DFT results

Task: estimate the DFT-r2SCAN result for LaPdScS3 (P2_1/m, no. 11).
Answer: reflectance (450 nm) 34 %, reflectance (550 nm) 32 %, reflectance (633 nm) 31 % and reflectance (650 nm) 31 %

Q: What does r2SCAN shifted to the HSE06 gap give for CsIrS2 (R-3m, no. 166)?
A: The refractive index at 589 nm (across c) is 3.26 and the refractive index at 589 nm (along c) is 2.59.

Task: estimate the r2SCAN+U result for Ca5Y7Al16Cr2Si2O48 (P1, no. 1).
Answer: magnetisation 0.040 T

Task: estimate the DFT-r2SCAN result for SrSi (Cmcm, no. 63).
Answer: plasma frequency 2.25 eV, rms Fermi velocity 3.62 ×10⁵ m/s, resistivity times mean free path 37.6 ×10⁻¹⁶ Ω m², lowest plasma frequency 1.52 eV, highest plasma frequency 2.61 eV and resistivity times mean free path along best axis 30.2 ×10⁻¹⁶ Ω m²